the gas-phase ion-pair formation e⁻ + IrS3 → IrS2⁺ (rearranged) + S⁻ + e⁻ by r2SCAN-D4//ωB97X-D3(BJ) (remark: not checked against measurements; a ground state's spin is unsure) → thermochemical threshold E<sub>th</sub>(0 K) 11.29 eV